Simulation summary

At the ωB97M-V//ωB97X-D3(BJ) level, the gas-phase dissociation POCl3 → POCl2 + Cl (remark: not checked against measurements) shows a ΔE_diss(0 K) of 3.71 eV.

At the CCSD(T)//ωB97X-D3(BJ) level, the gas-phase dissociation IrCl(PF3) → IrCl + PF3 (remark: not checked against measurements) shows a ΔE_diss(0 K) of 2.44 eV.

At the ωB97M-V//ωB97X-D3(BJ) level, the gas-phase dissociation SnF4(SMe2) → SnF3(SMe2) + F (remark: not checked against measurements) shows a ΔE_diss(0 K) of 4.67 eV.

According to B2GP-PLYP-D3(BJ)//ωB97X-D3(BJ), the reaction COF2(g) → FCO(g) + F(g) (remark: not checked against measurements) has a ΔE_diss(0 K) of 5.11 eV.